Relaxed structures from a DFT study of the aqueous cleavage of the Si-O bond of Si-OH at a corner of the cage Si4O6, whose other corners bear H (a cluster model of SiO2) by HF2⁻; 3 further explicit waters

They can include metastable forms and fragments. Learned potentials proposed many of the starting structures.

The reactants' complex (2 F, 11 H, 10 O and 4 Si atoms, charge -1, singlet), relaxed in B3LYP-D4 in a continuum of water:
27
pbc="F F F"
O 2.237 1.672 -2.194
Si 2.059 0.214 -1.422
O 0.706 -0.468 -2.085
Si -0.718 0.386 -2.031
O -0.322 1.839 -2.764
Si 0.946 2.717 -2.171
O 0.614 2.938 -0.558
Si 0.292 1.597 0.35
O -0.029 1.925 1.875
O 1.621 0.614 0.129
O -0.926 0.816 -0.447
F 0.242 -3.143 0.112
F -1.561 -2.055 -0.773
O -2.786 -1.064 1.388
O -0.775 -0.247 3.073
O 1.376 -1.641 2.02
H 3.24 -0.634 -1.492
H -1.853 -0.224 -2.697
H 1.193 3.961 -2.885
H -0.345 1.13 2.435
H -0.637 -2.606 -0.334
H -2.357 -1.431 0.575
H -3.333 -1.787 1.731
H -0.021 -0.831 2.811
H -1.532 -0.563 2.516
H 1.701 -0.885 1.499
H 0.97 -2.231 1.342

The products' complex (2 F, 11 H, 10 O and 4 Si atoms, charge -1, singlet), relaxed in B3LYP-D4 in a continuum of water:
27
pbc="F F F"
O -1.583 -1.497 -0.008
Si -2.261 0.008 -0.278
O -2.906 -0.084 -1.809
Si -1.799 -0.361 -3.014
O -1.063 -1.789 -2.574
Si -0.371 -1.904 -1.069
O 0.735 -0.69 -0.99
Si 0.376 0.887 -1.523
O 2.339 -0.99 1.366
O -1.001 1.03 -0.375
O -0.646 0.794 -2.865
F 1.752 0.905 -2.498
F 0.927 2.277 -0.855
O -0.157 1.632 2.256
O 2.63 1.647 2.109
O -0.099 -1.106 2.744
H -3.262 0.342 0.73
H -2.405 -0.424 -4.337
H 0.194 -3.22 -0.8
H 1.535 -1.131 1.92
H -0.185 -0.124 2.653
H 0.821 1.747 2.213
H 2.957 2.156 1.351
H 2.631 0.705 1.805
H -0.696 -1.461 2.065
H -0.432 1.544 1.318
H 1.968 -0.893 0.467

An intermediate (2 F, 11 H, 10 O and 4 Si atoms, charge -1, singlet), relaxed in B3LYP-D4 in a continuum of water:
27
pbc="F F F"
O -1.099 2.395 0.267
Si -2.302 1.247 0.417
O -3.163 1.359 -1.005
Si -2.29 1.011 -2.372
O -1.017 2.083 -2.342
Si -0.051 2.135 -0.99
O 0.538 0.612 -0.806
Si -0.455 -0.777 -0.963
O -0.262 -2.2 -0.104
O -1.541 -0.187 0.382
O -1.63 -0.468 -2.139
F 0.604 -1.424 -2.113
F 2.252 0.603 2.793
O -0.348 -0.444 2.967
O 2.397 -2.711 0.489
O 2.856 -0.05 0.566
H -3.141 1.486 1.587
H -3.083 1.118 -3.591
H 0.993 3.15 -1.078
H 2.791 -1.044 0.526
H 2.527 0.322 1.833
H 0.548 -0.058 2.908
H 2.818 -3.173 -0.253
H 1.444 -2.649 0.245
H -0.714 -0.368 2.063
H -0.783 -2.236 0.711
H 2.111 0.265 0.003

An intermediate (2 F, 11 H, 10 O and 4 Si atoms, charge -1, singlet), relaxed in B3LYP-D4 in a continuum of water:
27
pbc="F F F"
O -0.057 -2.585 1.723
Si 0.975 -1.681 0.779
O 0.855 -2.358 -0.738
Si -0.683 -2.304 -1.387
O -1.615 -3.172 -0.31
Si -1.653 -2.542 1.235
O -2.079 -0.99 1.119
Si -1.318 0.255 0.126
O -0.512 1.606 -0.94
O 0.354 -0.188 0.685
O -1.173 -0.769 -1.311
F -2.822 0.818 -0.426
F -1.372 1.405 1.368
O 1.521 0.794 -2.485
O 0.663 3.65 0.292
O 1.665 1.794 1.997
H 2.347 -1.729 1.284
H -0.717 -2.896 -2.724
H -2.5 -3.345 2.117
H 0.222 1.268 -1.525
H 2.607 1.613 1.863
H 1.862 -0.064 -2.185
H 0.057 4.24 0.766
H 1.089 3.092 0.993
H -0.141 2.399 -0.452
H 1.235 0.635 -3.399
H 1.19 1.054 1.537

An intermediate (2 F, 11 H, 10 O and 4 Si atoms, charge -1, singlet), relaxed in B3LYP-D4 in a continuum of water:
27
pbc="F F F"
O -1.366 2.517 0.366
Si 0.196 3.036 0.078
O 0.219 3.351 -1.561
Si -0.088 2.016 -2.513
O -1.624 1.54 -2.063
Si -1.787 1.136 -0.459
O -0.664 0.008 -0.124
Si 1.215 0.179 -0.428
O 1.23 -1.449 -1.099
O 1.169 1.785 0.349
O 0.92 0.848 -2.055
F 2.903 0.336 -0.623
F 1.462 -0.533 1.124
O 0.237 -3.593 -0.019
O -1.359 -2.011 1.169
O 0.006 -1.23 3.247
H 0.5 4.238 0.854
H -0.038 2.353 -3.935
H -3.153 0.716 -0.144
H 0.693 -2.796 -0.45
H -0.381 -0.483 3.73
H 0.617 -0.83 2.586
H -1.094 -1.157 0.599
H 1.021 -1.423 -2.042
H -0.967 -1.803 2.078
H 0.9 -3.994 0.565
H -0.768 -2.756 0.767
